First-principles data

Within LDA, In1 Sb1 Se1 Te2 (R3m) is found to have a stiffness matrix element C44 of 14.51 GPa.